DFT results

- amorphous InGaZnO_x (In/Ga/Zn molar ratio 2/3/1), Ga atom (bonded to 5 O; 2.59 Å from the defect) at interstitial H (charge +1; as a hydroxyl; nearest metals Ga at 2.6 Å, Zn at 2.6 Å, Ga at 2.6 Å, Ga at 2.9 Å and Ga at 3.3 Å): LAK on r2SCAN geometries (remark: such values missed their lab check; a learned potential made the glass) quadrupole interaction constant C_Q of the ⁷¹Ga nucleus -14.1 MHz
- InGaZnO₄ in the amorphous phase, Ga atom (bonded to 4 O; 3.61 Å from the defect) at an O vacancy (charge 0; the missing O was bonded to 3 In and 1 Ga; nearest metals Ga at 1.8 Å, In at 2.0 Å, In at 2.3 Å, In at 2.6 Å and Ga at 3.6 Å): HSE06 on r2SCAN geometries (remark: such values missed their lab check; a learned potential made the glass; it may ionize in a larger cell) quadrupole interaction constant C_Q of the ⁷¹Ga nucleus 12.6 MHz